Simulation summary

We ran harmonic transition-state theory on RPBE//rev-vdW-DF2 on the reaction CH2C(CH2)NC* → CH2CCH2* + CN* on Ni/Si-terminated NiSi(111) and found that its base-10 logarithm of the per-site reverse rate constant in s⁻¹ at 300 °C and unit coverages is 4.4.